Computed values

According to rVV10, a neutral carbon vacancy (site 2 of 3) in hexagonal SnC (P6<sub>3</sub>mc) (supercell of 36 atoms) (remark: doubtful) has a total magnetic moment per cell of 0.245 Bohr magnetons and a largest single-site spin moment (m<sub>max</sub>) of 0.035 Bohr magnetons. According to PBE+D3(BJ), germanium on the arsenic site in monoclinic SbAsF<sub>6</sub> (Pm) (1 of 4 replaced) has a unit cell dimension a of 4.523 Å, a unit-cell edge length b of 6.988 Å, a cell parameter along the c axis of 4.473 Å, an average of the 3 shortest interatomic distances from the doping site of 1.811 Å and a relative change in volume per atom of -1.621 %. According to GGA-PBE, orthorhombic TaW<sub>3</sub>Si<sub>8</sub> (Cmmm) has an electronic density of states near the Fermi level (within about 0.4 eV) of 0.234 states/eV per atom. At the PBEsol+SOC level, a (100)-oriented slab of ordered PtGe<sub>0.5</sub>Si<sub>0.5</sub> (~7 Å thick ({110} of the parent tetragonal lattice)) (remark: doubtful) shows a vacuum work function of 4.92 eV. According to GGA-PBE, a neutral nitrogen vacancy (site 8 of 8) in monoclinic ZrSi<sub>2</sub>N<sub>4</sub> (Pm) (supercell of 28 atoms) (remark: doubtful) has a total magnetic moment per cell of 0.500 Bohr magnetons and a largest single-site spin moment (m<sub>max</sub>) of 0.039 Bohr magnetons. At the r²SCAN level, a 2D form of ordered MoS<sub>1.5</sub>Se<sub>0.5</sub> shows a calculated E<sub>g</sub> of 1.85 eV. At the GGA-PBEsol level, sulfur on the germanium site (next to 3 Ge and 1 Si) in rhombohedral ordered Si<sub>0.5</sub>Ge<sub>0.5</sub> (R-3m) (1 of 16 replaced) shows a unit cell dimension a of 3.938 Å, a cell parameter along the c axis of 38.23 Å, an average of the 4 shortest interatomic distances from the doping site of 2.487 Å and a relative change in volume per atom of -0.315 %. According to GGA-PBEsol, a 2D form of PbCl<sub>2</sub> has a conduction band minimum below the vacuum level of 4.28 eV.